According to PET-OMat-S (machine-learned potential), Co6HfTaTiSi6 (Fmm2) has a lowest Γ-point phonon frequency excluding acoustic modes (imaginary reported as negative) of 69.14 cm-1.
At the HSEsol level, Au4Ag3CdIn (P-1) (P-1 order with 100% unlike pairs) (remark: doubtful: it includes the strain energy of another functional's geometry) shows a ΔE relative to the Cm configuration of -1.477 meV atom⁻¹.
At the TASK level, PtCo4 (I4/m) shows an electronic density of states near the Fermi level (within about 0.2 eV) of 0.953 states/eV per atom, a spin polarization ratio near the Fermi energy of -76.93 % and a maximum atom-resolved spin moment of 1.961 Bohr magnetons.
According to DFT-PBEsol, Ca2CoOsO6 (I4/m) (remark: without LO-TO splitting) has an ω_max(Γ) of 693 cm-1.
At the PET-OMat-S (machine-learned potential) level, Cu5Sn (R32) shows a ΔEf of 0.02 eV/atom.
At the DFT (r2SCAN) level, MnPdNi6 (P-6m2) shows a volume of 11.5 Å³ per atom.
At the vdW-DF-cx level, CsCl-type ZrRh shows an electronic density of states near the Fermi level (within about 0.2 eV) of 0.925 states/eV per atom and a mean Fermi velocity ⟨vF⟩ of 5.593 10⁵ m/s.
At the M06-SX level, Pb6S5Se (C2/m) (-0.8% strain applied along the [100] axis) shows a calculated minimum direct band gap of 0.919 eV.